[DFT-HSE06] Ba6PtS in R-3: calculated E_gap = 0.00 eV
[DFT-r2SCAN] FeNi3Pt4 in I4/mmm: mass density = 15.8 g/cc
[r2SCAN+rVV10] C6H6NO6P in P21: per-atom electron population of the occupied O(2p) states = 4.7, centre of gravity of the occupied O 2p states with respect to the top of the valence band = -3.99 eV, per-atom electron population of the occupied N(2p) states = 1.9, centre of gravity of the occupied N 2p states with respect to the top of the valence band = -7.24 eV
[r2SCAN+rVV10 shifted to the HSE06 gap] Ag2Al2Te3S in C2: calculated offset of the absorption onset above the band gap = 0.26 eV, lowest photon energy with direct absorption coefficient α_dir ≥ 10 μm⁻¹ = 3.26 eV, 589 nm absorption coefficient due to k-conserving transitions = 0.00 per μm, theoretical maximum power conversion efficiency of a 0.5 μm thick solar cell from direct absorption = 14.2 %